DFT results

We ran DD-RSH-CAM on Va_N^{0} (site 2 of 3) in ScAl5N6 [P-4m2] (48-atom cell) (remark: doubtful) and found that its total magnetic moment per cell is 0.500 μB and its highest spin moment of any atom is 0.033 μB.

We ran r2SCAN+rVV10 on La4Fe4Si5Ge3 [Cm] (remark: doubtful: it includes the strain energy of another functional's geometry) and found that its mixing energy relative to LaFeSi2 and LaFeGe2 in the P21/m structure is -14.19 meV per atom.

We ran DFT (PBEsol) on Si substituting for Al in FeCu2Al4 [I4/mmm] (1 in 20) and found that its electronic density of states near the Fermi level (within about 0.4 eV) is 0.449 states/eV per atom.

When Cu_Cd (site 1 of 2) in ordered Mg0.625Cd0.375S [P-4] (1 in 6) is calculated with DD-r2SCANH, the calculated maximum gap around the Fermi energy is 2.811 eV, the calculated electronic gap between occupied and empty levels is 0.000 eV, the total magnetic moment per cell is 1 μB and the highest spin moment of any atom is 0.417 μB.